Computed values

Q: What does RPBE//rev-vdW-DF2 give for Al(N(CH3)2)2I adsorbed on Al-terminated D023-ZrAl3(110) (remark: the same calculation in rev-vdW-DF2 missed its lab check on binding energies; some starts fell apart, so it may be short-lived)?
A: The adsorption free energy in the harmonic approximation at 200 °C and 10 Pa is 0.11 eV, the adsorption free energy in the harmonic approximation at 300 °C and 10 Pa is 0.44 eV and the adsorption free energy in the harmonic approximation at 400 °C and 10 Pa is 0.76 eV.

Q: What does r2SCAN give for boundary diffusion of Si in hcp Ru along the (11-22)[1-100] symmetric tilt boundary (remark: this method missed its lab check)?
A: The ΔE$_{seg}$ (reference: most stable solute site in bulk Ru, negative = segregation favored) is -0.33 eV.

Task: estimate the ωB97M-V/SMD//B3LYP-D4 result for the aqueous cleavage of the Hf-O bond of Hf(OH)3-OY(OH)2(H2O) (a cluster model of doped or mixed HfO2) by HF2⁻ (3 further explicit waters, etchant at 1 mol/L, a path on which the metal first binds the new group) (remark: this method missed its lab check; the metal has fewer neighbors than in many solids, so may react far more easily than its film; the metal may hold too few waters; ωB97M-V's barriers on metals are below measured ones; forms with a further bridge, which can be much lower, were left out).
Answer: ΔG‡ at 25 °C (maximum rise in G from the reactants or any prior minimum) 70.0 kJ/mol and log10 of the Eyring rate constant per bond (s⁻¹) at 25 °C and 1 M etchant 0.5

Task: estimate the LAK on r2SCAN geometries result for an O atom (bonded to 1 In and 2 Ga; 3.26 Å from the defect) at an O vacancy (charge 0; the missing O was bonded to 2 In and 1 Ga; nearest metals Ga at 1.6 Å, In at 2.0 Å, In at 2.6 Å, In at 3.1 Å and In at 3.4 Å) in amorphous ternary oxide containing indium and gallium in a mole ratio of 2 to 1 (remark: such values missed their lab check; a learned potential made the glass).
Answer: ¹⁷O QCC (C_Q) 4.37 MHz

Task: estimate the r2SCAN result for Re-substituted ZnO (P63mc, Zn-site dopant fraction 2.78%, dopant concentration 1.2×10²¹ cm⁻³) (periodic array of neutral dopants, undoped r2SCAN lattice, site symmetry 1, no SOC) (remark: not checked against measurements; another form is close in energy, and other methods may prefer it).
Answer: calculated average energy of the lowest majority-spin dopant band in the gap above the VB edge 0.34 eV, calculated onset of the lowest majority-spin impurity band in the gap relative to E$_{VBM}$ 0.32 eV, calculated upper edge of the lowest majority-spin in-gap impurity band above the VBM 0.36 eV, electron filling of the lowest-lying majority-spin impurity band within the bandgap 100 %, rhenium share of the lowest majority-spin impurity-derived band in the band gap 64 % and Re-neighbor fraction of the lowest majority-spin IB in the gap 18 %

Q: What does HSE06 give for Ag on Zn's site in wurtzite ZnO (P63mc) (in its lowest form at each charge) (remark: not checked against measurements)?
A: The acceptor level (-1/0) above E$_{v}$ is 1.16 eV, the pressure coefficient of the (0/-1) transition level relative to the valence band maximum is 3 meV/GPa and the rate of change with pressure of E$_{C}$ − E$_{T}$ for the (0/-1) level is 13 meV/GPa.
Experimentally, ZnO (P63mc) has a defect level above the valence band of 200 meV (for Ag, acceptor, on Zn site).

Q: What does r2SCAN give for a Ga atom (bonded to 4 O; 3.20 Å from the defect) at interstitial H (charge -1; as a hydroxyl; nearest metals Ga at 2.4 Å, Zn at 2.6 Å, Zn at 2.7 Å, Zn at 3.1 Å and Ga at 3.2 Å) in amorphous ternary oxide containing gallium and zinc in a mole ratio of 2 to 1 (remark: such values missed their lab check; a learned potential made the glass; metals trap two of the electrons)?
A: The NQCC C_Q for Ga-71 is 11.7 MHz and the η (EFG) is 0.33.

Task: estimate the CCSD(T)//ωB97X-D3(BJ) result for the vapor-phase conversion of RhCl(CO)$_{2}$ and SiF$_{4}$ into RhF(CO)$_{2}$ and SiClF$_{3}$ by exchange of ligands (remark: not checked against measurements; its basis overbinds saddles with such heavy atoms, so the barrier is probably too low).
Answer: relative enthalpy ΔH of the singlet TS in step 1 of 2 at 298 K (separated reactants as zero) 2.3 kJ/mol

Q: What does LAK on r2SCAN geometries give for an O atom (bonded to 2 Ga and 1 Zn; 3.62 Å from the defect) at an O vacancy holding one H (charge -1; as H on metal; the missing O was bonded to 1 In, 1 Ga and 1 Zn; nearest metals Ga at 1.6 Å, Zn at 1.7 Å, In at 2.5 Å, Zn at 3.2 Å and Ga at 3.2 Å) in amorphous In-Ga-Zn-O (In:Ga:Zn = 1:2:1) (remark: such values missed their lab check; a learned potential made the glass; metals trap two of the electrons, and in HSE06 such forms are almost never as stable as charge +1)?
A: The ¹⁷O QCC (C_Q) is 5.19 MHz.

Task: estimate the PBEsol ΔSCF on r2SCAN+rVV10 geometries result for a C atom (in CH3; bonded to 3 H, and to O of the surface; one of 2 alike) of reacted AlMe3 (split into CH3Al (on O), CH3 (on O) and CH3CuO (with CuO from the slab, with no bond to the surface)) on clean Cu$_{2}$O(111) surface (adsorbate coverage of 0.81 per nm²) (remark: not checked against measurements; another termination may be more stable; the surface is metastable, as it has a lower form; includes a rearrangement of the slab; other products may be lower; less sure, as electrons probably drifted into a level that the hole pulls down).
Answer: C 1s photoelectron binding-energy shift ΔE$_{b}$, taking C bonded to 3 H and Al in gaseous (CH3)3Al as zero 1.58 eV

Q: What does HSE06 give for a ruthenium interstitial defect in 4H-SiC (4H polytype, charge +1, spin 1/2, about Cs symmetry, nucleus: Si with 4 C at 1.88 Å, 3.76 Å from the atom with the most spin) (remark: the isotropic part lacks core polarization)?
A: The isotropic hyperfine constant a(²⁹Si) is -26.1 MHz and the silicon-29 dipolar hyperfine coupling constant (A∥ − A$_{iso}$)/2 is -2.01 MHz.

Q: What does harmonic transition-state theory on rev-vdW-DF2 give for the reaction Si2H6* → 2 SiH3* on Ni/Si-terminated NiSi(111) precovered with 1.3 iPr-amd per nm² (1.54 nm² cell, iPr-amd: N,N'-diisopropylacetamidinate) (remark: this method missed its lab check on clean surfaces' barriers)?
A: The log10 of the reverse reaction rate per site in s⁻¹ at unit coverages and 300 °C is -2.6.

Task: estimate the HSE06 result for the complex formed by sulfur at the oxygen position and zirconium at the silicon position in quartz (SiO$_{2}$) (P3$_{2}$21) (charge -1, spin 1/2, about C1 symmetry, nucleus: O with 2 Si at 1.60 to 1.63 Å, 3.64 Å from the atom with the most spin).
Answer: ¹⁷O Fermi contact term -28.9 MHz, anisotropic ¹⁷O hyperfine coupling constant b (A∥ = a + 2b) -1.38 MHz, nuclear quadrupole coupling constant of ¹⁷O -5.20 MHz, quadrupole asymmetry parameter 0.21, site spin magnetisation (Voronoi-cell integration) 0.039 electrons and s-orbital spin population in the atom's PAW sphere 0.003 electrons

Q: What does HSE06 ΔSCF on r2SCAN geometries give for the complex formed by titanium at the hafnium position and an oxygen monovacancy in zircon-type HfSiO$_{4}$ (charge 0, atom: Ti with 7 O at 2.02 to 2.24 Å, part of the defect) (remark: such values missed their lab check, which had only other elements; less sure, as charge may have moved towards the hole)?
A: The Ti 2p BE shift referenced to the titanium-on-hafnium defect with charge 0 is -1.37 eV.

Task: estimate the HSE06 result for platinum at the tantalum position in B-Ta$_{2}$O$_{5}$ (remark: a charge may not be stable; a further charge may be stable).
Answer: lowest stable defect charge state -5 e

Q: What does HSE06 on r2SCAN geometries give for an O atom (bonded to 1 In and 2 Ga; 3.38 Å from the defect) at an O vacancy (charge +2; the missing O was bonded to 2 Ga and 1 Zn; nearest metals Zn at 2.1 Å, Ga at 2.4 Å, Zn at 2.9 Å, Ga at 2.9 Å and In at 3.1 Å) in InGaZnO$_{4}$ with an amorphous structure (remark: such values missed their lab check; a learned potential made the glass)?
A: The ¹⁷O QCC (C_Q) is 5.74 MHz.

Task: estimate the r2SCAN with a full core hole result for an O atom (neighbours Zn at 1.92 Å (which has 4 O), Zn at 1.97 Å (4 O), Ga at 1.99 Å (5 O), Zn at 2.08 Å (4 O)) in amorphous ternary oxide containing gallium and zinc in a mole ratio of 1 to 5 (defect-free, melt-quenched sample 1, broadened by 1 eV, energy scale aligned to the experimental peak of ZnO) (remark: such values missed their lab check; a learned potential made the glass).
Answer: O K-edge onset energy (σ = 0.25 Mb) 532.35 eV, center of mass of the O K-edge XAS spectrum between 528 and 548 eV 538.82 eV, O K-edge XANES peak energy (peak 1 of 4) 534.1 eV, hν at the 2nd of 4 O K-edge absorption maxima 535.8 eV, hν at O K-edge XAS peak 3 of 4 540.5 eV and photon energy of the 4th of 4 absorption maxima at the oxygen K edge 546.7 eV

Task: estimate the r2SCAN result for the complex formed by scandium at the hafnium position and silicon at the hafnium position in ferroelectric orthorhombic HfO$_{2}$ (charge -2, C1 symmetry, atom: the defect's Si, with 3 O as neighbours).
Answer: Einstein frequency along the stiffest axis (all other atoms fixed) 540 1/cm, second-highest vibrational wavenumber from the single-atom partial Hessian (all other atoms frozen) 518 1/cm and single-atom vibrational frequency in the softest direction with all other atoms frozen 426 1/cm

Task: estimate the r2SCAN result for Zn$_{2}$SnO$_{4}$ (P$_{4122}$):Al_Zn 12.5%, 3.1×10²¹ cm⁻³ (neutral impurity under periodic boundary conditions, site surrounded by 6 O, cell held at the undoped r2SCAN lattice, without spin-orbit coupling) (remark: not checked against measurements; the valence band edge is ill-defined).
Answer: shift of the lowest VBM sublevel (doped − undoped) -1.587 eV, weight of the lowest split VBM level in the spectral function 9 %, shift of the second-lowest VBM sublevel (doped − undoped) -0.095 eV, spectral weight of the second-lowest VBM-derived level 48 %, doping-induced shift of the third-lowest level into which the valence band edge splits 0.071 eV and weight of the third-lowest level split from the VBM 26 %

Task: estimate the rev-vdW-DF2 result for the band of the bend of OH bonded to three La (the highest in wavenumber of 3 such; one mode per cell) at the reacting site before the step O-HfCl3* + H2O → O-HfCl2(OH)* + HCl (earlier: HfCl4 binds at O-H and loses Cl as HCl) on hydroxyl-terminated hexagonal La$_{2}$O$_{3}$(0001) with a surface OH density of 10.0 nm⁻² (A$_{cell}$ = 1.2 nm²) (remark: such values missed their lab check in r2SCAN+rVV10; one of several forms of this termination).
Answer: harmonic wavenumber 679 1/cm

Q: What does r2SCAN give for an O atom (bonded to 2 Ga and 1 Zn; 2.72 Å from the defect) at an O vacancy (charge 0; the missing O was bonded to 1 Ga and 3 Zn; nearest metals Zn at 1.6 Å, Ga at 1.7 Å, Zn at 2.3 Å, Zn at 2.5 Å and In at 3.2 Å) in amorphous In-Ga-Zn-O (In:Ga:Zn = 3:2:1) (remark: such values missed their lab check; a learned potential made the glass)?
A: The ¹⁷O QCC (C_Q) is 5.07 MHz and the η (EFG) is 0.80.

Task: estimate the harmonic transition-state theory on r2SCAN+rVV10//rev-vdW-DF2 result for the loss of one O atom from adsorbed MoOF$_{4}$ to the Mo(110) surface, leaving MoF$_{4}$* and O*, at a C$_{2}$H$_{5}$ precoverage of 3.6 per nm² (lateral cell area: 1.12 nm²) (remark: the same calculation in rev-vdW-DF2 missed its lab check on clean surfaces' barriers; the layer rearranges into a higher form than its reference, and a lower one may exist; it may split as it lands; may be too fast, as any rise to the separated fragments isn't counted).
Answer: log10 k$_{f}$(200 °C) in s⁻¹ 11.8, log10 k$_{f}$(300 °C) in s⁻¹ 12.0 and log10 k$_{f}$(400 °C) in s⁻¹ 12.1

Q: What does PW6B95-D3(BJ)//ωB97X-D3(BJ) give for the gas-phase protolysis MoF5 + N2H4 → Mo(NH2NH)F4 + HF (remark: the same calculation in ωB97M-V missed its lab check on transition metals' reaction enthalpies)?
A: The 298 K reaction enthalpy is -46.9 kJ/mol.

Task: estimate the r2SCAN+rVV10 result for RuCp2 adsorbed on fluorinated bixbyite Y2O3(111), with 9.3 F per nm² (coverage 0.52 per nm², intact) (remark: not checked against measurements; one of several forms of this termination).
Answer: adsorption energy (negative if bound) -0.64 eV

Q: What does r2SCAN+rVV10 give for the etch step (*Ge)SiBr3 + HF(g) + H2O(g) → *GeH + H2O(g) + SiBr3F(g) (HF breaking the last Si-Ge back bond, with H2O as the proton's relay) on Ge(111) surface with each topmost Ge atom bonded to one H atom (1.25 nm² slab model)?
A: The change in outward dipole moment per cell after the reaction step and removal of any gaseous product, relative to the surface before the step is 0.18 e Å.

Q: What does rev-vdW-DF2 give for the band of the N-H stretch of hydrogen-bonded NH2 bonded to Hf and Si (the lower in wavenumber of 2 such; one mode per cell) at the reacting site before the step N-HfCl2(NH2)* + NH3 → N-HfCl(NH2)2* + HCl (earlier: HfCl4 binds at N-H and loses Cl as HCl, then NH3 replaces the grafted group's Cl with NH2, releasing HCl) on β-Si$_{3}$N$_{4}$(0001) with NH$_{2}$ and NH coverages of 6.0 and 6.0 nm⁻² (A$_{cell}$ = 1.5 nm²) (remark: such values missed their lab check in r2SCAN+rVV10)?
A: The harmonic wavenumber is 3077 1/cm.

Task: estimate the r2SCAN result for one additional H atom incorporated in an amorphous W$_{2}$C matrix (one simulation box, in the deepest energy well, surrounded by W at 1.86, 1.86 and 1.89 Å) (remark: a learned potential made the glass).
Answer: H Bader charge -0.45 e, approximate partial molar volume of hydrogen (per atom) 2.4 Å³ and largest displacement of any host atom (here W) 0.09 Å

Task: estimate the HSE06 ΔSCF on r2SCAN+rVV10 geometries result for a surface O atom (bonded to 3 Al, and to Ti of the adsorbate; 1.8 Å below the adsorbate-free surface's top heavy atom) beside intact adsorbed Ti(OiPr)4 on amorphous Al$_{2}$O$_{3}$ bearing 7.2 OH groups per square nanometer (adsorbate coverage of 0.45 per nm²) (remark: its lab check passed, but had no case like this; one small patch, and a learned potential made the glass; the surface is metastable, as it has a lower form; a bond of the surface opens).
Answer: O 1s binding energy (referenced to the vacuum level of the adsorbate-free surface, calibrated to one measured line) 536.32 eV and O 1s CLS relative to the substrate component 0.33 eV

Q: What does r2SCAN + one-dimensional multiphonon theory with HSE06 coupling give for chromium at the zinc position in cubic ZnS (total magnetic moment 4 μB for q = 0 and 5 μB for q = -1) (remark: the carrier changes its orbital on the way; other routes probably dominate; such values missed their lab check badly, and real capture can be far faster)?
A: The electron capture cross section by direct multiphonon emission at 300 K for the defect in charge state 0 is 2.8e-19 cm².

Q: What does transition-state theory on RPBE//r2SCAN+rVV10 give for the reaction WF6 → WF5* + F* (dissociative adsorption) on clean Au(111) (lateral cell area of 1.16 nm²) (remark: r2SCAN+rVV10 missed its lab check on barriers)?
A: The log10 of the gas-surface reaction rate in s⁻¹ per free site at a reactant gas pressure of 1 Torr and 100 °C is -41.2, the log10 of the gas-surface reaction rate in s⁻¹ per free site at a reactant gas pressure of 1 Torr and 200 °C is -32.1, the log10 of the gas-surface reaction rate in s⁻¹ per free site at a reactant gas pressure of 1 Torr and 300 °C is -26.1 and the log10 of the gas-surface reaction rate in s⁻¹ per free site at a reactant gas pressure of 1 Torr and 400 °C is -21.9.

Task: estimate the r2SCAN with a full core hole result for an O atom (neighbours Ga at 1.93 Å (which has 4 O), Zn at 1.95 Å (4 O), Zn at 2.00 Å (4 O), Zn at 2.11 Å (5 O); 1.43 Å from the defect) at an O vacancy (charge +2; the missing O was bonded to 1 Ga and 3 Zn; nearest metals Ga at 1.8 Å, Zn at 2.2 Å, Zn at 2.3 Å, Zn at 2.3 Å and Zn at 3.1 Å) in amorphous ternary oxide containing gallium and zinc in a mole ratio of 1 to 2 (1 eV broadening, energies calibrated against the measured ZnO peak) (remark: such values missed their lab check; a learned potential made the glass).
Answer: O K-edge onset energy (σ = 0.25 Mb) 532.52 eV, center of mass of the O K-edge XAS spectrum between 528 and 548 eV 538.72 eV, O K-edge XANES peak energy (peak 1 of 4) 533.8 eV, hν at the 2nd of 4 O K-edge absorption maxima 535.8 eV, hν at O K-edge XAS peak 3 of 4 538.3 eV and photon energy of the 4th of 4 absorption maxima at the oxygen K edge 543.5 eV

Task: estimate the ωB97M-V//r2SCAN+rVV10 result for H$_{2}$ adsorbed on OH/H$_{2}$O-terminated GaN(0001), 3 OH and 1 H$_{2}$O per 4 top Ga atoms (non-dissociative adsorption, θ = 0.95 nm⁻²) (remark: not checked against measurements; the slab has an unscreened polarization field; the surface is metastable, as it has a lower form).
Answer: adsorption energy (negative if bound) -0.07 eV